DFT results

Compound & Symmetry & Theory & DOS at E$_{F}$ [per eV per atom] \\
\hline
ordered Ta$_{2.5}$Nb$_{2.5}$Mo & C2/m & r²SCAN & 1.12 \\
La2Ni3PtSi4 & P-4m2 & r²SCAN & 0.59 \\